Computed values

crystal & symmetry & case & method & remark & formation energy [eV atom⁻¹] \\
\hline
PtNi₈ & I4/mmm & ferromagnetic order & hybrid DFT (HSE06) & doubtful: it includes the strain energy of another functional's geometry & -0.13 \\
SnC & R3m & - & GAM & - & 0.93 \\